SiO2 (amorphous, dried, strained and exposed Si, free OH: 1.4/nm²), N atom (bonded to H, C and N) of intact adsorbed 1,2,4-triazole, surface coverage 0.69 nm⁻²; HSE06 ΔSCF on r2SCAN+rVV10 geometries (remark: not checked against measurements; one small patch, and a learned potential made the glass; the surface is metastable, as it has a lower form; less sure, as electrons probably drifted into a level that the hole pulls down); core-level N 1s binding-energy shift (relative to N bonded to H, C and N in gaseous triazole): 1.53 eV